First-principles data

(001)-oriented CuIn₃P₂Se₂ surface in #115; r2SCAN; γ_surf 0.25 J/m²